Formula; Symmetry; Functional; Lowest q = 0 optical phonon frequency ν_opt (minus sign if imaginary) [cm⁻¹]
Ta3Ru4Cu; Pmmm, orthorhombic; PET-MAD-S 1.6 (machine-learned potential); 80.30